First-principles data

r²SCAN run on Ge1 Hf1 Zr1 [P-62m, No. 189] finished: imaginary part of the interband dielectric function at 0.5 eV = 43, imaginary part of the interband dielectric function at 0.75 eV = 24, imaginary part of the interband dielectric function at 1 eV = 17, imaginary part of the interband dielectric function at 1.25 eV = 20, imaginary part of the interband dielectric function at 1.5 eV = 25, imaginary part of the interband dielectric function at 2 eV = 31
r²SCAN run on Ag2 C1 La8 [C2/m, No. 12] finished: principal EFG component V_zz at the Ag site = 6.36 ×10²¹ V/m², electric field gradient asymmetry η at the silver nucleus = 0.67, principal EFG component V_zz at the C site = -0.45 ×10²¹ V/m², electric field gradient asymmetry η at the carbon nucleus = 0.63